Compound; Space group; Case; Theory; DOS within ~0.4 eV of EF [states/eV per atom]
Mg5Ag2Zn; Pbam; Cu substituting for Zn, 1 in 4; r2SCAN+D3(BJ)-ATM; 0.278